Simulation summary

| Formula | Method | Interface dipole [eV] |
|---|---|---|
| Sb2TeSe2 (0001) [R3m] with a Cu2S (102) [P43212] overlayer | r²SCAN+rVV10 | 0.57 |
| BiOBr/Bi2Se3 van der Waals heterostructure | r²SCAN+rVV10 | -0.063 |